Calculations on the reaction O-H* + RuCpEt(CO)2 → O-RuEt(CO)2* + CpH (RuCpEt(CO)2 = dicarbonyl(cyclopentadienyl)(ethyl)ruthenium) at a full inhibitor layer of (dimethylamino)trimethylsilane (bound by SiMe3(NMe2) + H* → SiC3H9* + C2H7N; 0.7 per nm²) on methylated amorphous SiO2 with 2.8 Si-CH3/nm² and 1.4 OH/nm² (model of SiOCH) (A = 1.45 nm² per cell) with ωB97M-V//r2SCAN+rVV10 (remark: not checked against measurements; one patch of a glass that a learned potential made; the slab may have a lower form) yield a TS energy relative to separated reactants of 1.33 eV, an E_a from the adsorbed state of 2.02 eV, a change in transition-state energy on inhibition, inhibited minus uninhibited, most favourable site on each surface of 0.50 eV, a reaction energy from the separated reactants to the adsorbed products of 0.70 eV and a reaction energy to the fully separated products, referenced to the separated reactants of 1.81 eV.